aqueous oxidation of the Si-H bond of Si(SiH3)3-H (a cluster model of silicon) by H2O2 with F⁻, 3 additional explicit water molecules, 1 M preassociated etchant, stepwise oxidation; PBE0-D3(BJ)/SMD//B3LYP-D4 (remark: this method missed its lab check; the change with temperature is unreliable); log10 of the per-bond transition state theory rate in s⁻¹ at 80 °C with 1 M preformed etchant complex: -5.3
the aqueous cleavage of the Si-N bond of Si(CH2SiH3)(OH)2-NHSiH3 (a cluster model of SiCN) by HF2⁻, 3 further explicit waters, etchant at 1 mol/L, associative path; PBE0-D3(BJ)/SMD//B3LYP-D4 (remark: this method missed its lab check; the change with temperature is unreliable; ωB97M-V's Si-N barriers are far below those from measured etch rates); log10 of the reaction rate per bond in 1/s from the Eyring equation at 80 °C with 1 M etchant: 1.0
oxidation of the Ge–Ge bond in the germanium cluster model GeF3–GeH3 by HO2⁻ in aqueous solution, stepwise oxidative pathway, 1 M etchant, 3 added explicit waters; PBE0-D3(BJ)/SMD//B3LYP-D4 (remark: this method missed its lab check; the change with temperature is unreliable; ωB97M-V's barriers for Ge and SiGe are far above those from measured etch rates); log10 of the reaction rate per bond in 1/s from the Eyring equation at 80 °C with 1 M etchant: 0.3
aqueous cleavage of the Si-Cl bond of Si(OSiH3)3-Cl (a cluster model of SiO2 with leftover Cl) by HF, 3 additional explicit water molecules, 1 M etchant, direct pathway without adduct formation; ωB97M-V/C-PCM//B3LYP-D4 (remark: this method missed its lab check; the change with temperature is unreliable); log10 of the reaction rate per bond in 1/s from the Eyring equation at 80 °C with 1 M etchant: 1.9
Ge-H bond oxidation by H2O2 in water (SiGe cluster model Ge(GeH3)2(SiH3)-H), +3 explicit H2O, 1 M etchant, 1-step oxidation; ωB97M-V/C-PCM//B3LYP-D4 (remark: this method missed its lab check; the change with temperature is unreliable; B3LYP-D4 and ωB97M-V disagree, so the saddle may be misplaced; probably too high, as this functional overestimates saddles with a long O-O bond; ωB97M-V's barriers for Ge and SiGe are far above those from measured etch rates); log10 of the reaction rate per bond in 1/s from the Eyring equation at 80 °C with 1 M etchant: -13.5
breaking of the Si-O bond in a cluster model of SiO2, Si(OH)F2-OSiH3, by aqueous H2O2 along a pathway that preserves the latter's O-O bond, 3 added explicit waters, c(etchant) = 1 mol/L, along the associative path; LC-ωPBE-D3(BJ)/SMD//B3LYP-D4 (remark: this method missed its lab check; the change with temperature is unreliable); log10 of the reaction rate per bond in 1/s from the Eyring equation at 80 °C with 1 M etchant: 0.2
aqueous Ga(OH)2(H2O)-PH2 + HF reaction (Ga–P cleavage, GaP cluster model), 6 additional explicit water molecules, 1 M etchant, pathway in which the metal first binds the incoming group; PBE0-D3(BJ)/SMD//B3LYP-D4 (remark: this method missed its lab check; the change with temperature is unreliable; the metal has fewer neighbors than in many solids, so may react far more easily than its film; the metal may hold too few waters; ωB97M-V's barriers on metals are below measured ones); log10 of the reaction rate per bond in 1/s from the Eyring equation at 80 °C with 1 M etchant: 3.6
aqueous Si(OH)3-OSiH3 + OH⁻ reaction (Si–O cleavage, SiO2 cluster model), 3 added explicit waters, c(etchant) = 1 mol/L, along the associative path; PBE0-D3(BJ)/SMD//B3LYP-D4 (remark: this method missed its lab check; the change with temperature is unreliable); log10 of the reaction rate per bond in 1/s from the Eyring equation at 80 °C with 1 M etchant: 3.2
the aqueous oxidation of the Ge-Ge bond of GeH2(GeH3)-GeH3 (a cluster model of germanium) by H2O2 with F⁻, 3 further explicit waters, etchant at 1 mol/L, its parts already together, one-step oxidation; ωB97M-V/C-PCM//B3LYP-D4 (remark: this method missed its lab check; the change with temperature is unreliable; probably too high, as this functional overestimates saddles with a long O-O bond; ωB97M-V's barriers for Ge and SiGe are far above those from measured etch rates); log10 of the per-bond transition state theory rate in s⁻¹ at 80 °C with 1 M preformed etchant complex: -15.5
aqueous cleavage of the Si-As bond of SiH2(OH)-AsH2 (a cluster model of arsenic-doped silicon) by water, extra explicit H2O: 3, medium: pure water, mechanism: direct with no adduct; ωB97M-V/C-PCM//B3LYP-D4 (remark: this method missed its lab check; the change with temperature is unreliable); log10 of the reaction rate per bond in 1/s from the Eyring equation for pure water at 80 °C: 0.4; log10 of the reaction rate per bond in 1/s from the Eyring equation for pure water at 160 °C: 1.4
aqueous VO(OH)2-OVO(OH)2 + HF2⁻ reaction (V–O cleavage, V2O5 cluster model), 3 additional explicit water molecules, 1 M etchant, pathway in which the metal first binds the incoming group; ωB97M-V/C-PCM//B3LYP-D4 (remark: this method missed its lab check; the change with temperature is unreliable; the metal has fewer neighbors than in many solids, so may react far more easily than its film; the metal may hold too few waters; ωB97M-V's barriers on metals are below measured ones; forms with a further bridge, which can be much lower, were left out); log10 of the reaction rate per bond in 1/s from the Eyring equation at 80 °C with 1 M etchant: 3.2
rupture of the Si–O bond of Si(OSiH3)F2-OSiH3 (a molecular model of SiO2) on water attack assisted by 1,2-diaminoethane in aqueous medium, 3 added explicit waters, c(etchant) = 1 mol/L, along the associative path; ωB97M-V/C-PCM//B3LYP-D4 (remark: this method missed its lab check; the change with temperature is unreliable); log10 of the reaction rate per bond in 1/s from the Eyring equation at 80 °C with 1 M etchant: 5.0
aqueous-phase reaction Si(SiH3)(SnH3)(OH)-SiH3 + H2O (Si–Si cleavage, SiGeSn cluster model), extra explicit H2O: 3, medium: pure water, mechanism: direct with no adduct; r²SCAN-D4/SMD//B3LYP-D4 (remark: this method missed its lab check; the change with temperature is unreliable); log10 of the reaction rate per bond in 1/s from the Eyring equation for pure water at 80 °C: -5.3; log10 of the reaction rate per bond in 1/s from the Eyring equation for pure water at 160 °C: -3.6
HF2⁻-mediated Si–O bond breaking with NH4⁺ participation in the SiO2 model compound Si(OH)3-OSiH3 in water, microsolvated by 3 additional H2O, c(preassociated etchant) = 1 mol/L, associative path; r²SCAN-D4/SMD//B3LYP-D4 (remark: this method missed its lab check; the change with temperature is unreliable); log10 of the per-bond transition state theory rate in s⁻¹ at 80 °C with 1 M preformed etchant complex: 4.8
the aqueous cleavage of the Si-O bond of Si(OH)2-O in the ring Si(OH)2O(SiH2O)2 (a cluster model of strained SiO2) by water (helped by H3PO4), 3 further explicit waters, etchant at 1 mol/L, associative path; LC-ωPBE-D3(BJ)/SMD//B3LYP-D4 (remark: this method missed its lab check; the change with temperature is unreliable); log10 of the reaction rate per bond in 1/s from the Eyring equation at 80 °C with 1 M etchant: -0.6; log10 of the reaction rate per bond in 1/s from the Eyring equation at 160 °C with 1 M etchant: -0.3
the aqueous cleavage of the B-O bond of B(OH)2-OSi(OH)3 (a cluster model of borosilicate glass) by F⁻, 3 further explicit waters, etchant at 1 mol/L, associative path; r²SCAN-D4/SMD//B3LYP-D4 (remark: this method missed its lab check; the change with temperature is unreliable); log10 of the reaction rate per bond in 1/s from the Eyring equation at 80 °C with 1 M etchant: 3.1